Simulation summary

substitutional Ta on the Al site at the Σ5(310)[001] symmetric tilt grain boundary of CsCl-type RuAl (3.55 solute atoms per nm²) was studied in r²SCAN (remark: the solute's site lies off the boundary plane), where its minimum Ta–Ru separation equals 2.59 angstrom, its minimum Ta–Al separation equals 2.88 angstrom, its shortest Ta–Ta interatomic distance equals 2.98 angstrom, its Q<sub>Bader</sub> of solute Ta equals 1.40 e and its solute-induced expansion normal to the boundary (relative to the clean boundary) equals 0.13 angstrom.